DFT results

Calculations on the (001) face of FeCo4 (C2/m) (10.5 Å film) with PBEsol yield a net magnetization of 1.83 μB/atom.

Calculations on the (100) face of Co2Sb (P4/nmm) (3.7 Å film) with PET-OMat-S (machine-learned potential) yield a specific surface energy of 1.02 J/m².

With PBEsol, we obtain for a neutral H interstitial defect (H_{i}) in ordered PbS0.5Se0.5 (R-3m) (under +1.5% of biaxial strain in the (0001) plane ({111} on the underlying cubic axes), 28-atom cell, from the pure elements) (remark: doubtful) an energy of formation of 0.50 eV.

Calculations on the (10-10) face of CoTe (cobalt(II) telluride) (P63/mmc) (10.0 Å film) with PBEsol yield a density of states N(E) averaged over approximately EF ± 0.2 eV of 0.888 states/eV per atom.